| Crystal | Space group | Case | Functional | Remark | Result |
|---|---|---|---|---|---|
| C2N4O4S3 | C2/c, monoclinic | at 3 GPa | r²SCAN+D3(BJ) | without LO-TO splitting | highest optical phonon frequency at Γ 1565 cm^-1 |
| 1T-SnSe2 | P-3m1 | - | LDA | doubtful: it relaxed to a cell whose proportions differ from the given one's by over 8% | bulk modulus B 47 GPa |
| Ga6Co5V | Immm, orthorhombic | +3% biaxial strain in the (010) plane, other dimensions held | r2SCAN | - | density of electronic states g(E) within roughly 0.4 eV on either side of the Fermi level 0.508 states/eV per atom; near-EF spin polarization 1.85 %; largest local magnetic moment (spin contribution) 1.778 μ_B |
| Co2Pt3Fe2 | C2/m, monoclinic | - | PBEsol | - | crystallographic density Dx 15.00 g/cc; average nearest-neighbor distance 2.568 angstrom; length of lattice vector a 8.754 angstrom; b-axis lattice constant 2.664 angstrom; length of lattice vector c 7.757 angstrom; β (conventional cell) 94.30 ° |
| Pd2FeTi | I4/mmm, tetragonal | - | HSEsol | - | bulk modulus B 183 GPa |
| Al2Ti | Pmmn, orthorhombic | +0.75% biaxial strain in the (001) plane | r2SCAN | - | density of electronic states g(E) within roughly 0.2 eV on either side of the Fermi level 0.622 states/eV per atom; E_strain 0.985 meV per atom; average in-plane stress (tensile positive) 1.473 GPa |
| In6GaAlN8 | P3m1 | +2.4% biaxial strain in the (0001) plane, other dimensions held | r2SCAN | - | me* 0.06 m₀ |
| Na2MgSiS4 | I-42m | - | HSE06 | - | V/N 20.3 A^3/atom |